Calculated properties

RPBE//r2SCAN+rVV10 run on Si(111), with one H on each top Si atom, etch step (*Si)SiHF2 + HCl(g) → *SiH + SiHClF2(g) (HCl breaking the last Si-Si back bond), 1.15 nm² cell (remark: r2SCAN+rVV10 missed its lab check on barriers) finished: activation energy from the adsorbed state = 1.65 eV, transition-state energy relative to the separated reactants = 1.67 eV, backward barrier from the surface-bound products = 2.53 eV
r2SCAN+rVV10 run on trimethylsiloxy-functionalized α-cristobalite SiO₂(101) (2.4 OSiMe3 and 2.4 OH per nm²) with adsorbed BH₃, non-dissociative adsorption, θ = 0.61 nm⁻² (remark: distant slab atoms move, so it may depend on the cell's size; one of several forms of this termination; at best metastable, as a reacted form is lower in r2SCAN+rVV10) finished: net Bader charge of the adsorbate = -0.02 e, adsorbate-induced shift of the vacuum level = 0.26 eV